Q: What does PBE+D3(BJ) give for Hf2SSe3 in P3m1, trigonal (-1.5% biaxial strain in the (0001) plane, other dimensions held)?
A: The energy relative to the unstrained cell is 5.158 meV/atom and the mean in-plane stress, positive in tension is -2.383 GPa.

Task: estimate the Tersoff (force field) result for GeSi9 in Imm2, orthorhombic (+2.25% shear strain between [100] and [001]).
Answer: energy relative to the unstrained cell 2.233 meV/atom and shear stress 1.568 GPa

Task: estimate the PET-OMAD-S (machine-learned potential) result for Tl3AsSe2S in Cm, monoclinic (+1.6% uniaxial strain along [001]).
Answer: energy relative to the unstrained cell 0.400 meV/atom and uniaxial stress, positive in tension 0.285 GPa

Q: What does PET-OMAD-S (machine-learned potential) give for tantalum tungsten oxide (TaWO5) in Amm2, orthorhombic (+1.5% biaxial strain in the (100) plane)?
A: The energy relative to the unstrained cell is 10.17 meV/atom and the mean in-plane stress, positive in tension is 7.697 GPa.

Q: What does EAM (force field) give for the Fe-Pt-Ni compound FePt2Ni in P4/mmm, tetragonal (+2% uniaxial strain along [001], other dimensions held)?
A: The energy relative to the unstrained cell is 3.531 meV/atom and the uniaxial stress, positive in tension is 4.442 GPa.

Q: What does PET-OMat-S (machine-learned potential) give for CoBaSO in Cmcm, orthorhombic (-1% biaxial strain in the (100) plane)?
A: The energy relative to the unstrained cell is 1.440 meV/atom and the mean in-plane stress, positive in tension is -1.211 GPa.

Task: estimate the DFT-PBE result for hafnium niobium nitride (Hf3NbN4) in R-3m, rhombohedral (-1% biaxial strain in the (0001) plane).
Answer: energy relative to the unstrained cell 3.400 meV/atom and mean in-plane stress, positive in tension -4.595 GPa

Q: What does rigid-ion Morse (force field) give for SnGeO4 in Cmmm (+1.5% uniaxial strain along [010])?
A: The energy relative to the unstrained cell is 3.307 meV/atom and the uniaxial stress, positive in tension is 6.516 GPa.